With rev-vdW-DF2, we obtain for solid Cu(tmeda)(C6F12O3) (C6F12O3 has SMILES [O-]C(OC([O-])(C(F)(F)F)C(F)(F)F)(C(F)(F)F)C(F)(F)F) (molecular solid, space group P1, 2 formula units in the primitive cell) a ρ_calc of 1.897 g/cm³.

With ωB97X-D3(BJ), we obtain for gaseous W(NH2)4Cl a dipole moment μ of 4.81 D.

With LAK on r2SCAN geometries, we obtain for a Ga atom (neighbours O at 1.85, 1.87, 1.91 and 2.20 Å; nearest metal Ga at 2.82 Å; 4.17 Å from the defect) at an O vacancy holding one H (charge 0; as H on metal; the missing O was bonded to 2 Ga and 1 Zn; nearest metals Ga at 1.6 Å, Zn at 1.8 Å, Ga at 3.0 Å, Zn at 3.3 Å and Ga at 3.4 Å) in amorphous Ga-Zn oxide (Ga:Zn = 2:1) (remark: a learned potential made the glass; this form is never the stable one in HSE06) a site-projected s spin magnetisation (PAW sphere) of 0.041 electrons, an α minus β p-electron population in the atom's PAW sphere of 0.048 electrons and a d-projected spin population within the atomic PAW sphere of 0.013 electrons.

With PBEsol at r2SCAN's lattice, we obtain for a carbon-on-oxygen substitution (C_O) in magnesium oxide MgO (charge +4, C3v symmetry, local vibrational mode: the 2nd highest of 2, 2-fold degenerate) (remark: its lab check passed, but had no case like this) a harmonic vibrational frequency of 871 cm^-1.

Calculations on a cadmium-on-nitrogen substitution (Cd_N) in tungsten nitride WN (Pm-3m) with RPBE on r2SCAN geometries (remark: not checked against measurements) yield a Cd impurity formation energy, referenced to bulk Cd and N2 of 5.17 eV.

With binary-encounter-Bethe (BEB) theory on G0W0 levels//ωB97X-D3(BJ), we obtain for gaseous InMe2(StBu) (name: (tert-butanethiolato)dimethylindium) (remark: not checked against measurements) an electron-impact total ionization cross section (TICS) at 70 eV of 27.4 Å², an electron-impact total ionization cross section (TICS) at 100 eV of 26.3 Å², an electron-impact total ionization cross section (TICS) at 200 eV of 20.6 Å², an electron-impact total ionization cross section (TICS) at 500 eV of 12.0 Å² and an electron-impact total ionization cross section (TICS) at 1000 eV of 7.29 Å².

Calculations on the first transition state in the aqueous cleavage of the Si-C bond of Si(OH)3-CH2Si(OH)3 (a cluster model of SiC or SiCO) by acid hydrolysis with H3O⁺ (3 further explicit waters, etchant at 1 mol/L, dissociative path; at this point: H transfer) with ωB97M-V/SMD//B3LYP-D4 yield a Si–C(leaving group) Wiberg bond index of 0.55, an IAO charge on the central Si atom of 1.92 e and a leaving C atom charge (IAO) of -1.19 e.

Calculations on one impact of a neutral 5 eV F atom on amorphous SiO2 with a free OH surface concentration of 1.4 × 10¹⁴ cm⁻² (incidence along the surface normal, lateral distance 0.34 Å to the O atom 0.6 Å below the top and 1.46 Å to the Si atom 1.2 Å below the top, slab temperature 0 K) with r²SCAN (remark: not checked against measurements; one trajectory, not a mean; a learned potential made the glass) yield a ΔE_lasting = E(relaxed slab with F) + E(whatever left it, at rest) − E(untouched slab) − E(free F) of -2.44 eV.